Computed values

compound  case  functional  remark  result
amorphous phase of In-Ga-Zn-O with 1:2:1 cation stoichiometry  Ga atom (bonded to 4 O; 3.22 Å from the defect) at interstitial H (charge -1; as H on metal; nearest metals Ga at 1.6 Å, Zn at 2.1 Å, In at 2.8 Å, Zn at 3.0 Å and Zn at 3.2 Å)  DFT-r2SCAN  not checked against measurements; a learned potential made the glass; usually not the lowest form at this charge; without the cell's charged background, about 0.2 eV higher per unit of positive charge; with the core hole its sign may differ  Ga 1s binding energy shift in the initial-state approximation, relative to the Ga mean in the pristine film 0.12 eV; initial-state gallium 1s core-electron binding energy minus that of the same atom without the defect -0.19 eV
gallium zinc oxide (amorphous, 5 Ga per 1 Zn)  Ga atom (bonded to 5 O; to 4 O without the defect; 2.44 Å from the defect) at interstitial H (charge -1; as a hydroxyl; nearest metals Ga at 2.4 Å, Ga at 2.6 Å, Zn at 2.7 Å, Ga at 3.0 Å and Ga at 3.2 Å)  DFT-r2SCAN  not checked against measurements; a learned potential made the glass; metals trap two of the electrons; includes a lasting rearrangement of the glass; without the cell's charged background, about 0.2 eV higher per unit of positive charge; with the core hole its sign may differ  Ga 1s binding energy shift in the initial-state approximation, relative to the Ga mean in the pristine film -0.14 eV; initial-state gallium 1s core-electron binding energy minus that of the same atom without the defect -0.33 eV
amorphous In-Ga-Zn oxide (In:Ga:Zn = 3:1:2)  Ga atom (bonded to 4 O; 3.33 Å from the defect) at an O vacancy holding one H (charge -1; as H on metal; the missing O was bonded to 1 In, 1 Ga and 2 Zn; nearest metals Ga at 2.0 Å, Zn at 2.1 Å, Zn at 2.1 Å, In at 2.5 Å and Ga at 3.3 Å)  DFT-r2SCAN  not checked against measurements; a learned potential made the glass; it may ionize in a larger cell; metals trap two of the electrons, and in HSE06 such forms are almost never as stable as charge +1; without the cell's charged background, about 0.2 eV higher per unit of positive charge; with the core hole its sign may differ  Ga 1s binding energy shift in the initial-state approximation, relative to the Ga mean in the pristine film -0.10 eV; initial-state gallium 1s core-electron binding energy minus that of the same atom without the defect -0.04 eV
gallium zinc oxide (amorphous, 2 Ga per 1 Zn)  Ga atom (bonded to 4 O; 3.86 Å from the defect) at an O vacancy (charge 0; the missing O was bonded to 2 Ga and 1 Zn; nearest metals Ga at 1.5 Å, Ga at 1.5 Å, Zn at 2.3 Å, Ga at 2.9 Å and Ga at 3.3 Å)  DFT-r2SCAN  not checked against measurements; a learned potential made the glass; with the core hole its sign may differ  Ga 1s binding energy shift in the initial-state approximation, relative to the Ga mean in the pristine film -0.09 eV; initial-state gallium 1s core-electron binding energy minus that of the same atom without the defect 0.07 eV
indium gallium oxide (amorphous, 1 In per 2 Ga)  Ga atom (neighbours O at 1.82, 1.95, 2.05 and 2.18 Å; H at 1.54 Å; nearest metal Ga at 2.74 Å; 1.54 Å from the defect) at an O vacancy holding one H (charge -1; as H on metal; the missing O was bonded to 1 In and 2 Ga; nearest metals Ga at 1.5 Å, In at 1.6 Å, Ga at 2.3 Å, Ga at 3.3 Å and In at 3.4 Å)  DFT-r2SCAN  not checked against measurements; a learned potential made the glass; metals trap two of the electrons, and in HSE06 such forms are almost never as stable as charge +1; without the cell's charged background, about 0.2 eV higher per unit of positive charge; with the core hole its sign may differ  Ga 1s binding energy shift in the initial-state approximation, relative to the Ga mean in the pristine film 0.35 eV; initial-state gallium 1s core-electron binding energy minus that of the same atom without the defect 0.05 eV
amorphous InGaZnO<sub>4</sub> quenched at 3 K/ps  Ga atom (with a share of the trapped electrons; neighbours O at 1.90, 1.98 and 1.98 Å; nearest metal Zn at 2.42 Å; 1.75 Å from the defect) at an O vacancy with one H 2.2 Å away (charge -1; as H on metal; the missing O was bonded to 1 In, 1 Ga and 2 Zn; the metals nearest to the vacant site are Ga at 1.7 Å, Zn at 1.8 Å, Zn at 2.3 Å, In at 2.4 Å and Zn at 2.9 Å)  DFT-r2SCAN  not checked against measurements; a learned potential made the glass; metals trap two of the electrons, and in HSE06 such forms are almost never as stable as charge +1; without the cell's charged background, about 0.2 eV higher per unit of positive charge; with the core hole its sign may differ  Ga 1s binding energy shift in the initial-state approximation, relative to the Ga mean in the pristine film 0.22 eV; initial-state gallium 1s core-electron binding energy minus that of the same atom without the defect 0.06 eV
amorphous Ga<sub>2</sub>O<sub>3</sub>  Ga atom (bonded to 4 O; 3.40 Å from the defect) at interstitial H (charge +1; as a hydroxyl; nearest metals Ga at 2.5 Å, Ga at 2.5 Å, Ga at 2.8 Å, Ga at 2.9 Å and Ga at 3.2 Å)  DFT-r2SCAN  not checked against measurements; a learned potential made the glass; includes a lasting rearrangement of the glass; without the cell's charged background, about 0.2 eV higher per unit of positive charge; with the core hole its sign may differ  Ga 1s binding energy shift in the initial-state approximation, relative to the Ga mean in the pristine film 0.22 eV; initial-state gallium 1s core-electron binding energy minus that of the same atom without the defect 0.05 eV
amorphous In-Ga oxide (In:Ga = 1:5)  Ga atom (bonded to 6 O; 2.66 Å from the defect) at interstitial H (charge -1; as a hydroxyl; nearest metals Ga at 2.4 Å, Ga at 2.7 Å, In at 2.7 Å, Ga at 2.8 Å and In at 3.2 Å)  DFT-r2SCAN  not checked against measurements; a learned potential made the glass; it may ionize in a larger cell; metals trap two of the electrons, and in HSE06 such forms are almost never as stable as charge +1; without the cell's charged background, about 0.2 eV higher per unit of positive charge; with the core hole its sign may differ  Ga 1s binding energy shift in the initial-state approximation, relative to the Ga mean in the pristine film -0.25 eV; initial-state gallium 1s core-electron binding energy minus that of the same atom without the defect 0.02 eV
amorphous In-Ga oxide (In:Ga = 1:1)  Ga atom (bonded to 5 O; 2.91 Å from the defect) at interstitial H (charge -1; as a hydroxyl; nearest metals Ga at 2.5 Å, In at 2.5 Å, In at 2.7 Å, In at 2.7 Å and In at 2.8 Å)  DFT-r2SCAN  not checked against measurements; a learned potential made the glass; it may ionize in a larger cell; metals trap two of the electrons, and in HSE06 such forms are almost never as stable as charge +1; includes a lasting rearrangement of the glass; without the cell's charged background, about 0.2 eV higher per unit of positive charge; with the core hole its sign may differ  Ga 1s binding energy shift in the initial-state approximation, relative to the Ga mean in the pristine film 0.01 eV; initial-state gallium 1s core-electron binding energy minus that of the same atom without the defect 0.23 eV
amorphous phase of In-Ga-Zn-O with 1:4:1 cation stoichiometry  Ga atom (bonded to 5 O; to 6 O without the defect; 3.14 Å from the defect) at interstitial H (charge +1; as a hydroxyl; nearest metals Ga at 2.3 Å, Ga at 2.4 Å, Ga at 2.7 Å, Ga at 3.0 Å and Ga at 3.0 Å)  DFT-r2SCAN  not checked against measurements; a learned potential made the glass; without the cell's charged background, about 0.2 eV higher per unit of positive charge; with the core hole its sign may differ  Ga 1s binding energy shift in the initial-state approximation, relative to the Ga mean in the pristine film 0.03 eV; initial-state gallium 1s core-electron binding energy minus that of the same atom without the defect 0.05 eV
amorphous In-Ga-Zn oxide (In:Ga:Zn = 3:1:1)  Ga atom (bonded to 5 O; 3.92 Å from the defect) at interstitial H (charge -1; as H on metal; nearest metals In at 1.8 Å, In at 2.0 Å, Ga at 3.2 Å, Zn at 3.3 Å and Ga at 3.5 Å)  DFT-r2SCAN  not checked against measurements; a learned potential made the glass; usually not the lowest form at this charge; without the cell's charged background, about 0.2 eV higher per unit of positive charge; with the core hole its sign may differ  Ga 1s binding energy shift in the initial-state approximation, relative to the Ga mean in the pristine film -0.22 eV; initial-state gallium 1s core-electron binding energy minus that of the same atom without the defect 0.04 eV
amorphous In-Ga-Zn oxide (In:Ga:Zn = 2:1:2)  Ga atom (bonded to 4 O; 2.88 Å from the defect) at an O vacancy holding two H (charge +2; as one H on metal and a hydroxyl; the missing O was bonded to 2 In and 1 Zn; nearest metals In at 1.8 Å, Zn at 2.5 Å, Zn at 2.7 Å, In at 2.8 Å and Zn at 3.2 Å)  DFT-r2SCAN  not checked against measurements; a learned potential made the glass; the structure isn't a minimum in HSE06; includes a lasting rearrangement of the glass; without the cell's charged background, about 0.2 eV higher per unit of positive charge; with the core hole its sign may differ  Ga 1s binding energy shift in the initial-state approximation, relative to the Ga mean in the pristine film -0.06 eV; initial-state gallium 1s core-electron binding energy minus that of the same atom without the defect 0.06 eV
amorphous phase of In-Ga-Zn-O with 1:3:2 cation stoichiometry  Ga atom (bonded to 4 O; 3.39 Å from the defect) at an O vacancy with one H 3.8 Å away (charge -1; as H on metal; the missing O was bonded to 3 Ga; the metals nearest to the vacant site are Ga at 1.4 Å, In at 2.1 Å, Zn at 2.4 Å, Ga at 3.3 Å and Ga at 3.4 Å)  DFT-r2SCAN  not checked against measurements; a learned potential made the glass; metals trap two of the electrons, and in HSE06 such forms are almost never as stable as charge +1; without the cell's charged background, about 0.2 eV higher per unit of positive charge; with the core hole its sign may differ  Ga 1s binding energy shift in the initial-state approximation, relative to the Ga mean in the pristine film -0.21 eV; initial-state gallium 1s core-electron binding energy minus that of the same atom without the defect -0.42 eV
amorphous Ga-Zn oxide (Ga:Zn = 1:5)  Ga atom (bonded to 4 O; 3.68 Å from the defect) at interstitial H (charge +1; as a hydroxyl; nearest metals Zn at 2.4 Å, Zn at 2.6 Å, Zn at 3.1 Å, Ga at 3.1 Å and Zn at 3.1 Å)  DFT-r2SCAN  not checked against measurements; a learned potential made the glass; without the cell's charged background, about 0.2 eV higher per unit of positive charge; with the core hole its sign may differ  Ga 1s binding energy shift in the initial-state approximation, relative to the Ga mean in the pristine film -0.22 eV; initial-state gallium 1s core-electron binding energy minus that of the same atom without the defect 0.00 eV
amorphous phase of In-Ga-Zn-O with 10:1:1 cation stoichiometry  Ga atom (bonded to 4 O; 3.72 Å from the defect) at an O vacancy (charge +2; the missing O was bonded to 2 In and 1 Zn; nearest metals Zn at 1.7 Å, In at 2.5 Å, In at 2.6 Å, In at 3.4 Å and In at 3.5 Å)  DFT-r2SCAN  not checked against measurements; a learned potential made the glass; without the cell's charged background, about 0.2 eV higher per unit of positive charge; with the core hole its sign may differ  Ga 1s binding energy shift in the initial-state approximation, relative to the Ga mean in the pristine film -0.21 eV; initial-state gallium 1s core-electron binding energy minus that of the same atom without the defect 0.10 eV
amorphous phase of In-Ga-Zn-O with 3:2:1 cation stoichiometry  Ga atom (with a share of the trapped electrons; neighbours O at 1.86, 1.87 and 1.89 Å; nearest metal In at 2.53 Å; 1.68 Å from the defect) at an O vacancy holding one H (charge -1; as H on metal; the missing O was bonded to 2 In and 1 Ga; nearest metals Ga at 1.7 Å, In at 1.8 Å, In at 2.2 Å, Ga at 3.1 Å and Ga at 3.4 Å)  DFT-r2SCAN  not checked against measurements; a learned potential made the glass; it may ionize in a larger cell; metals trap two of the electrons, and in HSE06 such forms are almost never as stable as charge +1; without the cell's charged background, about 0.2 eV higher per unit of positive charge; with the core hole its sign may differ  Ga 1s binding energy shift in the initial-state approximation, relative to the Ga mean in the pristine film -0.22 eV; initial-state gallium 1s core-electron binding energy minus that of the same atom without the defect -0.17 eV
amorphous In-Ga-Zn oxide (In:Ga:Zn = 4:1:1)  Ga atom (neighbours O at 1.79, 1.86, 1.87 and 1.89 Å; nearest metal Ga at 2.91 Å), defect-free, quenched sample 6  DFT-r2SCAN  not checked against measurements; a learned potential made the glass  Ga 1s binding energy shift in the initial-state approximation, relative to the Ga mean in the pristine film 0.14 eV
gallium zinc oxide (amorphous, 1 Ga per 1 Zn)  Ga atom (bonded to 4 O; 3.41 Å from the defect) at interstitial H (charge -1; as H on metal; nearest metals Ga at 1.6 Å, Ga at 2.5 Å, Zn at 2.7 Å, Ga at 2.8 Å and Zn at 3.0 Å)  DFT-r2SCAN  not checked against measurements; a learned potential made the glass; usually not the lowest form at this charge; includes a lasting rearrangement of the glass; without the cell's charged background, about 0.2 eV higher per unit of positive charge; with the core hole its sign may differ  Ga 1s binding energy shift in the initial-state approximation, relative to the Ga mean in the pristine film -0.47 eV; initial-state gallium 1s core-electron binding energy minus that of the same atom without the defect -0.43 eV
gallium zinc oxide (amorphous, 1 Ga per 2 Zn)  Ga atom (neighbours O at 1.86, 1.87, 1.87 and 1.92 Å; nearest metal Zn at 2.83 Å), sample 4, generated by quenching, no defect introduced  DFT-r2SCAN  not checked against measurements; a learned potential made the glass  Ga 1s binding energy shift in the initial-state approximation, relative to the Ga mean in the pristine film 0.49 eV
amorphous In-Ga oxide (In:Ga = 2:1)  Ga atom (bonded to 5 O; 2.91 Å from the defect) at an O vacancy holding one H (charge -1; as H on metal; the missing O was bonded to 2 In and 2 Ga; nearest metals In at 1.6 Å, In at 2.0 Å, Ga at 2.2 Å, Ga at 3.0 Å and Ga at 3.3 Å)  DFT-r2SCAN  not checked against measurements; a learned potential made the glass; it may ionize in a larger cell; metals trap two of the electrons, and in HSE06 such forms are almost never as stable as charge +1; includes a lasting rearrangement of the glass; without the cell's charged background, about 0.2 eV higher per unit of positive charge; with the core hole its sign may differ  Ga 1s binding energy shift in the initial-state approximation, relative to the Ga mean in the pristine film -0.22 eV; initial-state gallium 1s core-electron binding energy minus that of the same atom without the defect -0.31 eV
amorphous phase of In-Ga-Zn-O with 2:3:1 cation stoichiometry  Ga atom (bonded to 5 O; 3.83 Å from the defect) at an O vacancy holding one H (charge +1; as H on metal; the missing O was bonded to 2 In and 2 Ga; nearest metals In at 2.1 Å, Ga at 2.2 Å, Ga at 2.4 Å, In at 2.5 Å and Zn at 2.9 Å)  DFT-r2SCAN  not checked against measurements; a learned potential made the glass; without the cell's charged background, about 0.2 eV higher per unit of positive charge; with the core hole its sign may differ  Ga 1s binding energy shift in the initial-state approximation, relative to the Ga mean in the pristine film 0.03 eV; initial-state gallium 1s core-electron binding energy minus that of the same atom without the defect 0.06 eV
amorphous In-Ga-Zn oxide (In:Ga:Zn = 5:1:6)  Ga atom (bonded to 4 O; 2.63 Å from the defect) at interstitial H (charge +1; as a hydroxyl; nearest metals Ga at 2.6 Å, In at 2.7 Å, In at 2.8 Å, In at 2.9 Å and Zn at 3.3 Å)  DFT-r2SCAN  not checked against measurements; a learned potential made the glass; without the cell's charged background, about 0.2 eV higher per unit of positive charge; with the core hole its sign may differ  Ga 1s binding energy shift in the initial-state approximation, relative to the Ga mean in the pristine film 0.11 eV; initial-state gallium 1s core-electron binding energy minus that of the same atom without the defect 0.12 eV
amorphous phase of In-Ga-Zn-O with 1:3:6 cation stoichiometry  Ga atom (bonded to 5 O; 3.55 Å from the defect) at interstitial H (charge -1; as H on metal; nearest metals Zn at 1.6 Å, Zn at 1.8 Å, Zn at 2.6 Å, Ga at 2.9 Å and Ga at 3.4 Å)  DFT-r2SCAN  not checked against measurements; a learned potential made the glass; usually not the lowest form at this charge; includes a lasting rearrangement of the glass; without the cell's charged background, about 0.2 eV higher per unit of positive charge; with the core hole its sign may differ  Ga 1s binding energy shift in the initial-state approximation, relative to the Ga mean in the pristine film 0.14 eV; initial-state gallium 1s core-electron binding energy minus that of the same atom without the defect 0.00 eV
amorphous phase of In-Ga-Zn-O with 4:2:3 cation stoichiometry  Ga atom (bonded to 4 O; 3.43 Å from the defect) at an O vacancy (charge +2; the missing O was bonded to 1 In, 1 Ga and 1 Zn; nearest metals In at 2.3 Å, Zn at 2.7 Å, Zn at 2.7 Å, Ga at 3.2 Å and Ga at 3.4 Å)  DFT-r2SCAN  not checked against measurements; a learned potential made the glass; includes a lasting rearrangement of the glass; without the cell's charged background, about 0.2 eV higher per unit of positive charge; with the core hole its sign may differ  Ga 1s binding energy shift in the initial-state approximation, relative to the Ga mean in the pristine film -0.15 eV; initial-state gallium 1s core-electron binding energy minus that of the same atom without the defect -0.24 eV